{"compound": "chloroform", "space_group": "Pnma", "method": "HSE06", "computed smallest valence-to-conduction band separation at the same k-point [eV]": 6.23, "computed Eg^SOC [eV]": 6.23}
{"compound": "Fr4Pd(PO4)2", "space_group": "P-1", "method": "HSE06", "computed smallest valence-to-conduction band separation at the same k-point [eV]": 3.96, "computed Eg^SOC [eV]": 3.94, "computed smallest same-k valence-to-conduction gap with SOC [eV]": 3.96}
{"compound": "K₂LiTiAs₂", "space_group": "Ibam", "method": "HSE06", "computed smallest valence-to-conduction band separation at the same k-point [eV]": 1.76}
{"compound": "TlCuIF₂", "space_group": "P2₁/m", "method": "HSE06", "computed smallest valence-to-conduction band separation at the same k-point [eV]": 1.86}